| Compound | Space group | Case | Theory | Remark | ω_max(Γ) [1/cm] |
|---|---|---|---|---|---|
| Si2H2Cl4 | P2_1/c | - | SevenNet-0+D3(BJ) (machine-learned potential) | without LO-TO splitting | 2083 |
| strontium nickel silicide SrNiSi2 | Cmcm | - | SevenNet-l3i5 (machine-learned potential) | without LO-TO splitting | 364 |
| CuNi2AuIn2 | Cmmm | - | PET-OMat-S (machine-learned potential) | without LO-TO splitting | 242 |
| FePbTeO6 | P312 | - | PET-OMat-S (machine-learned potential) | doubtful: it relaxed to a cell whose proportions differ from the given one's by over 8%; without LO-TO splitting | 615 |
| barium scandium iron oxide Ba3ScFe2O9 | P-3m1 | - | CHGNet 0.3.0 (machine-learned potential) | without LO-TO splitting | 559 |
| In3BNAs3 | Cm | - | PET-MAD-S 1.6 (machine-learned potential) | without LO-TO splitting | 899 |
| AuAlSiSe4 | I-4 | - | SevenNet-0 (machine-learned potential) | without LO-TO splitting | 371 |
| Gd-Cu-Al compound GdCu2Al3 | P6/mmm | - | PBEsol | without LO-TO splitting | 463 |
| Sr-Ca-Mg compound SrCa4Mg | P4/mmm | - | HSE06 | without LO-TO splitting | 189 |
| ordered Hf0.5Zr0.5Mo3N4 | Fmmm | - | SevenNet-0 (machine-learned potential) | without LO-TO splitting | 635 |
| C16H6F4N2O2 | P2_1/c | under an applied pressure of 4 GPa | HSE06+D3(BJ) | doubtful: the cell isn't fully relaxed; without LO-TO splitting | 3478 |
| rock-salt YS | Fm-3m | - | PBEsol | without LO-TO splitting | 300 |